Simulation summary

| Crystal | Space group | Case | Theory | Remark | Result |
|---|---|---|---|---|---|
| NiAgCu6 | P2/m | - | SevenNet-0 (machine-learned potential) | - | min. optical phonon freq. at Γ (imag. as negative) 51.05 cm⁻¹ |
| monoclinic Al2Si2S5O | No. 8 | - | DD-r²SCANH | - | calculated band gap 3.4 eV |
| trigonal Cd2SSe | No. 156 | [11-20]–[1-100] shear strain: +3.38% | PBEsol | - | directional harmonic mean hole mass ⟨1/m_h*⟩⁻¹ 0.227 m_0; E(ε) − E(0) 1.447 meV per atom; τ_shear 0.518 GPa |
| orthorhombic CsMg3CdSb3 | No. 25 | - | r2SCAN | - | average volume per atom 32 Å³ per atom |
| rhombohedral Ti3MoC3N | No. 160 | - | PBEsol | without LO-TO splitting | maximum zone-center phonon frequency (no LO-TO splitting) 710 cm⁻¹ |
| tetragonal TiS2 (titanium(IV) sulfide) | No. 136 | - | GFN1-xTB (tight binding) | doubtful: it relaxed to a cell whose proportions differ from the given one's by over 8% | calculated minimum direct band gap 0.186 eV |
| COSe | R3m | at 4 GPa | LDA | - | average volume per atom 16 Å³ per atom |
| ThCr2Si2-type BaRu2As2 | I4/mmm | - | PBEsol | - | average volume per atom 21 Å³ per atom |